Formula & System & Functional & Remark & Result \\
\hline
the aqueous cleavage of the In-O bond of In(OH)2(H2O)-OSn(OH)3 (a cluster model of an oxide of In, Ga, Zn or Sn, such as IGZO or ITO) by HF2⁻ & 3 further explicit waters, etchant at 1 mol/L, a path on which the metal first binds the new group & PBE0-D3(BJ)/SMD//B3LYP-D4 & this method missed its lab check; the metal has fewer neighbors than in many solids, so may react far more easily than its film; the metal may hold too few waters; ωB97M-V's barriers on metals are below measured ones; forms with a further bridge, which can be much lower, were left out & Gibbs energy barrier at 25 °C (largest rise from the reactants or any minimum reached first) 48.2 kJ/mol; log10 of the Eyring rate per bond in s⁻¹ (25 °C, 1 mol/L of etchant) 4.3 \\
H$_3$PO$_4$ attack on a Si(OH)$_3$-OSi(OH)$_3$ cluster representing SiO$_2$ with Si–O bond rupture in aqueous medium & 2 additional explicit H₂O, etchant at 1 mol L⁻¹, associative reaction path & ωB97M-V/C-PCM//B3LYP-D4 & this method missed its lab check & Gibbs energy barrier at 25 °C (largest rise from the reactants or any minimum reached first) 67.5 kJ/mol; log10 of the Eyring rate per bond in s⁻¹ (25 °C, 1 mol/L of etchant) 1.0 \\
hydrolytic cleavage of the germanium–silicon bond of the SiGe model compound Ge(SiH$_3$)$_3$-SiH$_3$ facilitated by aqueous NH$_3$ & microsolvated by 3 additional H2O, c(etchant) = 1 mol/L, direct path without an adduct & LC-ωPBE-D3(BJ)/SMD//B3LYP-D4 & this method missed its lab check; ωB97M-V's barriers for Ge and SiGe are far above those from measured etch rates & Gibbs energy barrier at 25 °C (largest rise from the reactants or any minimum reached first) 198.5 kJ/mol; log10 of the Eyring rate per bond in s⁻¹ (25 °C, 1 mol/L of etchant) -22.0 \\
oxidation by aqueous H$_2$O$_2$ of the Si–Si bond in silicon modeled as a Si(OH)$_3$–SiH$_2$OH cluster & pathway other than the lowest located, oxidation via two or more elementary steps, 3 additional waters treated explicitly, 1 molar etchant & r2SCAN-D4/SMD//B3LYP-D4 & this method missed its lab check & Gibbs energy barrier at 25 °C (largest rise from the reactants or any minimum reached first) 57.9 kJ/mol \\